Simulation summary

Crystal	Symmetry	Case	Method	Remark	Result
ZnGdPO	R-3m	-	r2SCAN	-	max. atomic spin moment ms 6.917 μB
CdMg3S3Se	Pmmm	-	r2SCAN	-	polycrystalline shear wave velocity 3.512 km s⁻¹; Debye temperature derived from elastic moduli 434.5 K
(100)-oriented Cs2GeF2Cl4 surface	I4/mmm	slab thickness = 14.0 Å	LDA	-	theoretical band gap Eg 3.05 eV
Ti-Nb-Ni compound Ti2Nb4Ni9	Cm	-	PET-OMat-S (machine-learned potential)	-	polycrystalline shear wave velocity 2.427 km s⁻¹; Debye temperature derived from elastic moduli 342.9 K
GaIn3P3As	Amm2	zinc replacing gallium (Zn_Ga), 1/4 substitution	r2SCAN	-	substitution energy 0.90 eV
Pd6Ba2SiP	R-3m	neutral vacancy on the palladium sublattice (V_Pd), pure-element reservoirs, 30-atom supercell	r2SCAN	-	E_form 1.08 eV
Ca-Nb-Sn compound CaNbSn	I4/mmm	-	PET-MAD-S 1.6 (machine-learned potential)	-	atomic volume 25.0 Å³ per atom
La-Pd-Sn compound La8PdSn2	-	film with its surfaces parallel to the (001) planes, slab thickness of about 13 Å, indexed in the ordered cell, La atoms nearest the surface replaced with Ce	PBEsol	-	average nearest-neighbor distance 3.089 Å; thickness between the outermost atoms 11.50 Å; nearest-neighbor distance between a substituted site and the rest of the film 2.735 Å
(100)-oriented MoKPO5Cl surface	P4/nmm	slab thickness = 6.4 Å	r2SCAN+SOC	-	max. atomic spin moment ms 0.873 μB; maximum absolute m_orb over all atomic sites 0.023 μB
Ni-Al compound Ni4Al	Imma	(001) surface plane, slab thickness = 17.8 Å	HSE06	doubtful: it includes the strain energy of another functional's geometry	surface energy γ 1.76 J m-2
BaGeAsP	I212121	-	PBEsol	-	formation enthalpy -0.57 eV atom⁻¹
Pd-Pt-In compound Pd2Pt6In	Imm2	-	HISS	-	theoretical band gap Eg 0.00 eV